{"compound": "the gas-phase dissociative ionization e⁻ + Al(OH)(Me-amd)2 → Al(Me-amd)2 + OH⁺ + 2 e⁻", "system": "Me-amd: N,N'-dimethylacetamidinato", "method": "ωB97M-V//ωB97X-D3(BJ)", "remark": "not checked against measurements", "Eth (thermochemical, 0 K) [eV]": 18.76}
{"compound": "otherwise H-covered Si(110)", "system": "reaction C2H2(g) → C2H2* (addition to dangling bonds; one C atom bonds to each site) at two top atoms that face each other across a trough (bare Si and bare Si), 1.25 nm² cell", "method": "rev-vdW-DF2//r2SCAN+rVV10", "remark": "r2SCAN+rVV10 missed its lab check on barriers", "saddle-point energy relative to the separated reactants [eV]": -0.11, "ΔE‡_rev [eV]": 2.86}
{"compound": "the reaction EtCpH* → (EtCp)* + H* on Si-terminated NiSi2(111) precovered with 13.0 Si per nm²", "system": "1.15 nm² cell, EtCpH: 1-ethylcyclopentadiene", "method": "optB88-vdW//rev-vdW-DF2", "remark": "not checked against measurements; the surface itself rearranges; the layer rearranges into a higher form than its reference, and a lower one may exist", "ΔE_rxn (species adsorbed separately) [eV]": 0.38}
{"compound": "reaction IrCp(CO)2* + H* → Ir(CO)2* + CpH* on Ir(100)", "method": "rev-vdW-DF2", "remark": "this method puts whole depositions too far uphill; an adsorbate's ring lies on the surface, and has nearly left its metal", "ΔE_rxn (species adsorbed separately) [eV]": 0.07}
{"compound": "low quartz (O2Si)", "system": "Si-site Ge neighboring O-site S (Ge_Si–S_O), charge -1, spin 1/2, about C1 symmetry, nucleus: O with 2 Si at 1.61 Å, 3.42 Å from the atom with the most spin", "method": "r2SCAN on HSE06 geometries", "remark": "a lower, rearranged state exists; in a test radical the isotropic part was over 25% off the all-electron value", "isotropic ¹⁷O HFCC [MHz]": -9.57, "A_dip(¹⁷O) (A∥ = A_iso + 2A_dip) [MHz]": -0.97}
{"compound": "amorphous phase of In-Ga-Zn-O with 10:1:1 cation stoichiometry", "system": "6 Zn atoms, defect-free, quenched sample 6", "method": "DFT (r2SCAN)", "remark": "such values missed their lab check; a learned potential made the glass", "absolute zinc-67 quadrupolar coupling C_Q averaged over all zinc atoms [MHz]": 18.7, "mean absolute ⁶⁷Zn C_Q of the 4 ZnO4 sites [MHz]": 19.8}
{"compound": "α-Al2O3", "space_group": "R-3c", "system": "O-site C neighboring O-site C (C_O–C_O), in its lowest form at each charge", "method": "hybrid DFT (HSE06)", "remark": "the supercell may bias an open shell's anisotropy; not checked against measurements", "strain derivative of the defect formation energy, dE_f/dε, for biaxial tension in the (001) plane, q = +1, EF at the VBM [meV/%]": -184, "strain sensitivity of the defect formation energy under [100] uniaxial tensile stress, signed minimum over orientations (q = +1, Fermi level at VBM) [meV/%]": -75, "upper limit over orientations of the formation energy vs. tensile strain slope, uniaxial stress along [100], charge +1, Fermi energy at the valence band edge [meV/%]": -54}
{"compound": "tetragonal N3Ta4", "space_group": "I4/mmm", "system": "N-site Cu (Cu_N), vacancy-ordered rock-salt structure, the lowest of the inequivalent sites", "method": "DFT (r2SCAN)", "Cu Bader charge [e]": -1.33, "Cu site moment, m(Cu) [Bohr magnetons]": 0, "relaxation volume [Å³]": 10.6, "shortest copper-tantalum distance [Å]": 2.37}
{"compound": "amorphous oxide of In and Zn in the atomic ratio 2:1", "system": "Zn atom (bonded to 4 O at 1.93 to 2.03 Å) (the higher in coupling of 2 such), defect-free, quenched sample 4", "method": "HSE06 on r2SCAN geometries", "remark": "such values missed their lab check; a learned potential made the glass; the sign means little, as η is near 1", "⁶⁷Zn NMR quadrupolar coupling parameter C_Q [MHz]": 17.2}
{"compound": "(2×1)-reconstructed bare diamond(100) surface with unbuckled dimers", "system": "C atom (in C5H7O2; bonded to 3 H and C; one of 2 alike) of reacted acetylacetone (enol) (split into C5H7O2 (on C) and H (on C)), coverage 0.99 per nm²", "method": "r2SCAN on r2SCAN+rVV10 geometries", "remark": "other products may be lower", "Bader effective charge of carbon in the ground state [e]": 0.01, "QTAIM charge of C in the presence of the core hole, including the hole's charge [e]": -1.14, "core-hole-induced increase in the adsorbate's Bader electron count (overestimates CT)": 0.31}
{"compound": "clean CoSi2(111) with the surface stacking sequence Si/Co/Si", "system": "N atom (bonded to N and C, and to Si of the surface) of intact adsorbed benzotriazole, coverage 0.91 per nm²", "method": "r2SCAN+rVV10", "length of the N–N bond [Å]": 1.33, "bond length d(N-C) [Å]": 1.37, "nitrogen–silicon bond distance to the surface [Å]": 1.86, "perpendicular height above the outermost heavy atom of the adsorbate-free substrate [Å]": 1.6}
{"compound": "tetragonal rutile O2Sn", "system": "Sn-site Ca (Ca_Sn), charge -1, spin 1/2, about Cs symmetry, nucleus: Sn with 6 O at 1.99 to 2.08 Å, 4.77 Å from the atom with the most spin", "method": "DD-PBE0 on HSE06 geometries", "remark": "the isotropic part lacks core polarization", "Fermi contact term of the ¹¹⁹Sn hyperfine interaction [MHz]": 12.8, "anisotropic ¹¹⁹Sn hyperfine coupling constant b (A∥ = a + 2b) [MHz]": 0.25}
{"compound": "hexagonal AlCV2", "space_group": "P63/mmc", "system": "vacancy-mediated migration of Cr, on Al's site, paired with a vacancy of Al", "method": "PBEsol on r2SCAN geometries", "remark": "the same calculation in r2SCAN missed its lab check; diffusion in real samples may be far faster", "diffusion activation energy at the equilibrium vacancy concentration, bulk Al reference [eV]": 4.04}
{"compound": "bare Mo(110)", "system": "band of the symmetric C-H stretch of CH3 bonded to three Mo (one mode per cell) at the reacting site after the step OMe* → O* + CH3* (earlier: OMe is adsorbed alone), 1.1 nm² cell", "method": "r2SCAN+rVV10", "remark": "the product may have lower forms", "mean length of the bonds involved in the stretch [Å]": 1.126, "Cartesian interatomic force constant along the bond [eV/Å²]": 22.6}
{"compound": "amorphous In-Ga-Zn oxide (In:Ga:Zn = 2:3:1)", "system": "Ga atom (bonded to 5 O at 1.89 to 2.07 Å), defect-free, quenched sample 7", "method": "HSE06 on r2SCAN geometries", "remark": "such values missed their lab check; a learned potential made the glass", "nuclear quadrupole coupling constant C_Q of ⁷¹Ga [MHz]": -21.2}
{"compound": "dissociation of adsorbed Al(CH3)F into adsorbed Al(CH3) and F on Pt(111)", "method": "optB88-vdW//rev-vdW-DF2", "remark": "the same calculation in rev-vdW-DF2 missed its lab check; a bond is so stretched that an adsorbate may be little more than its pieces", "Ea from the adsorbed reactant [eV]": 2.00}
{"compound": "an extra Al atom in amorphous GeSe2", "system": "charge +3, Fermi level at mid-gap, mean over cells' lowest sites", "method": "r2SCAN+rVV10 on r2SCAN geometries", "remark": "not checked against measurements; a learned potential made the glass; the guest binds to a flaw of the glass in some cells", "solution energy referenced to bulk Al [eV]": 0.43, "dissolution energy with respect to a free Al atom [eV]": -3.31}
{"compound": "wurtzite GaN", "system": "Ga-site K (K_Ga), charge -1, spin 1/2, about Cs symmetry, nucleus: Ga with 4 N at 1.93 to 1.96 Å, 1.96 Å from the atom with the most spin", "method": "r2SCAN on HSE06 geometries", "⁶⁹Ga quadrupolar coupling constant CQ [MHz]": 19.2, "Voronoi spin population of the atom [electrons]": -0.005}
{"compound": "Si–O bond cleavage in SiF3-OSn(OH)3 (tin silicate cluster model) by HF2⁻ in aqueous solution", "system": "3 further explicit waters, etchant at 1 mol/L, associative path", "method": "LC-ωPBE-D3(BJ)/SMD//B3LYP-D4", "remark": "this method missed its lab check; another path, with a much lower barrier, may be taken instead; the metal has fewer neighbors than in many solids, so may react far more easily than its film; the metal may hold too few waters; forms with a further bridge, which can be much lower, were left out", "Δ‡G at 25 °C (greatest increase from the reactants or any preceding local minimum) [kJ mol⁻¹]": 30.7, "log10 of the Eyring rate constant per bond (s⁻¹) at 25 °C and 1 M etchant": 7.4}
{"compound": "hexagonal La2O3", "space_group": "P-3m1", "system": "N on O's site next to Zr on La's site, charge 0, on the O site with 4 La at 2.37 to 2.45 Å, atom: O with 1 Zr at 2.05 Å and 3 La at 2.46 to 2.61 Å, 2.0 Å from the defect", "method": "HSE06 ΔSCF on r2SCAN geometries", "remark": "such values missed their lab check", "O 1s core-level shift relative to the same site in the perfect crystal [eV]": 0.47, "O 1s XPS chemical shift vs. the mean of all oxygen sites in the defect-free crystal [eV]": 0.60}
{"compound": "oxygen interstitial (O_i) in amorphous In-Ga oxide with In:Ga = 1:5", "method": "DFT (r2SCAN)", "remark": "a learned potential made the glass; not checked against measurements, and a related check on crystals missed", "SD of the (0/-2) CTL over sites [eV]": 0.19}
{"compound": "β-Si3N4(0001) (NH2: 6.0 nm⁻², NH: 6.0 nm⁻²)", "system": "etch step (*N)2ZrF2 + HF(g) + H2O(g) → (*N)ZrF3 + *NH + H2O(g) (HF breaking the Zr-N back bond, with H2O as the proton's relay; once the site has reacted with 1 HF; Zr in place of the reacting Si atom; the site also has a dative bond to *NH; the site also has a dative bond to *NH2), 1.50 nm² cell", "method": "HSE06-D3(BJ)//r2SCAN+rVV10", "remark": "not checked against measurements; a proton is already shared or passed in the adsorbed state", "simultaneous adsorption energy of both reactant molecules (below zero when bound) [eV]": -1.41}
{"compound": "4H-SiC", "space_group": "P63mc", "system": "Si on C's site next to Si on C's site, 4H polytype, charge +1, spin 1/2, on the hexagonal site of C and the hexagonal site of C, about Cs symmetry, nucleus: Si with 4 Si at 2.17 to 2.22 Å, part of the defect and with the most spin, mean of 2 alike", "method": "DD-PBE0 on HSE06 geometries", "Voronoi spin population of the atom [electrons]": 0.164}
{"compound": "gaseous c-C2H4O", "system": "name: ethylene oxide", "method": "binary-encounter-Bethe (BEB) theory on G0W0 levels//ωB97X-D3(BJ)", "remark": "this method missed its lab check", "maximum of the total ionization cross section σ_ion(E) for electron collisions [Å²]": 6.79}
{"compound": "amorphous In-Ga oxide (In:Ga = 1:2)", "system": "Ga atom (bonded to 4 O; to 6 O without the defect; 2.18 Å from the defect) at an O vacancy with one H 3.4 Å away (charge +1; as H on metal; the missing O was bonded to 1 In and 3 Ga; the metals nearest to the vacant site are Ga at 1.8 Å, Ga at 2.0 Å, Ga at 2.2 Å, In at 2.7 Å and Ga at 3.3 Å)", "method": "LAK on r2SCAN geometries", "remark": "such values missed their lab check; a learned potential made the glass", "nuclear quadrupole coupling constant C_Q of ⁷¹Ga [MHz]": 16.7}
{"compound": "amorphous HfO2 with 6.7 OH per nm²", "system": "Cl atom (bonded to Al; accepting an H bond from O) of intact adsorbed AlMeCl2, coverage 0.84 per nm²", "method": "r2SCAN on r2SCAN+rVV10 geometries", "remark": "one small patch, and a learned potential made the glass; partly dissociated, with a bond stretched by over 18%", "Bader effective charge of chlorine in the ground state [e]": -0.82, "QTAIM charge of Cl in the presence of the core hole, including the hole's charge [e]": -0.01, "core-hole-induced increase in the adsorbate's Bader electron count (overestimates CT)": 0.14}
{"compound": "hexagonal NTa", "space_group": "P-62m", "system": "Br_i migration, at rest Br takes a site of N and pushes that atom out, in the slowest direction, within the (001) plane", "method": "RPBE + harmonic transition-state theory on rescaled r2SCAN geometries and vibrations", "remark": "not checked against measurements; the small cell strains the interstitial, raising its energy; the small cell strains the saddle, raising its energy; one saddle of the network is mostly a move of host atoms, with an assumed prefactor; a lower path may have been missed; most of the impurity would be trapped at vacancies, so a measured diffusivity would be lower", "log10 of the diffusion coefficient in m²/s at 100 °C": -64.3, "log10 of the diffusion coefficient in m²/s at 400 °C": -38.2, "log10 of the diffusion coefficient in m²/s at 800 °C": -26.1, "apparent activation energy of the diffusion coefficient at 400 °C [eV]": 4.34, "log10 D0 (D0 in m²/s, T = 400 °C)": -5.8}
{"compound": "attack by H2O2, with retention of its O–O bond, that ruptures the Sc–O bond of a Sc(OH)2(H2O)-OSc(OH)2(H2O) cluster representing Sc2O3 in aqueous medium", "system": "3 further explicit waters, etchant at 1 mol/L, a path on which the metal first binds the new group", "method": "LC-ωPBE-D3(BJ)/SMD//B3LYP-D4", "remark": "this method missed its lab check; the metal has fewer neighbors than in many solids, so may react far more easily than its film; the metal may hold too few waters; ωB97M-V's barriers on metals are below measured ones; forms with a further bridge, which can be much lower, were left out", "maximum Gibbs energy rise from the reactants or any on- or off-path minimum to a later transition state at 25 °C [kJ mol⁻¹]": 47.4, "log10 of the Eyring rate constant per bond (s⁻¹) at 25 °C and 1 M etchant": 4.5}
{"compound": "amorphous Ga-Zn oxide (Ga:Zn = 1:5)", "system": "Zn atom (neighbours O at 1.93, 1.98, 2.01 and 2.09 Å; nearest metal Zn at 2.76 Å; 2.12 Å from the defect) at an O vacancy holding one H (charge 0; as H on metal; the missing O was bonded to 4 Zn; nearest metals Zn at 1.8 Å, Zn at 1.9 Å, Zn at 2.1 Å, Zn at 2.4 Å and Zn at 3.6 Å)", "method": "LAK on r2SCAN geometries", "remark": "not checked against measurements; a learned potential made the glass; the isotropic part lacks core polarization; this form is never the stable one in HSE06", "isotropic ⁶⁷Zn hyperfine coupling constant [MHz]": 13.5, "principal ⁶⁷Zn hyperfine coupling constant of smallest magnitude [MHz]": 12.5, "⁶⁷Zn HFC tensor principal value of intermediate magnitude [MHz]": 13.0, "⁶⁷Zn hyperfine principal value (largest in magnitude) [MHz]": 15.0}
{"compound": "oxygen vacancy near the a-HfO2/a-SiO2 interface", "system": "2.0 Å into the amorphous HfO2 from interface 1", "method": "DFT (r2SCAN)", "remark": "one site in one model; a metastable level in HSE06; the glass itself may hold the carrier; the defect moves or rebonds away from this site; a nearby site is lower; a lower state of another sort isn't counted; a lower structure may be missing; the same calculation in HSE06 missed its lab check", "trap energy ET − EV for the +2/+1 transition, with respect to the a-HfO2 valence band [eV]": 3.58}
{"compound": "H interstitial in 3:1:2 (In:Hf:Zn) amorphous In-Hf-Zn oxide", "method": "HISS", "remark": "a learned potential made the glass; not checked against measurements", "σ[ε(+1/-1)] over sites (q = -1: hydride only) [eV]": 0.23}
{"compound": "mixed H/Cl-terminated Ge(110), made from the one-H-per-top-Ge-atom surface by replacing 2.2 H per nm² with Cl", "system": "removal of one surface atom as GeCl2(g), 1.36 nm² cell", "method": "HSE06//r2SCAN+rVV10", "remark": "not checked against measurements; an upper bound", "E_rem, lowest value among the sites found, any ligands sourced from the surface [eV]": 3.58}